1. melt-quenched amorphous InGaZnO4 (quench rate 3 K/ps), O atom (bonded to 1 In, 1 Ga and 2 Zn at 1.86 to 2.15 Å), defect-free, quenched sample 3: HSE06 on r2SCAN geometries (remark: such values missed their lab check; a learned potential made the glass) ¹⁷O C_Q 2.94 MHz